We ran GGA-PBEsol on Ti6AlSb (Pm-3) and found that its computed band gap is 0.00 eV.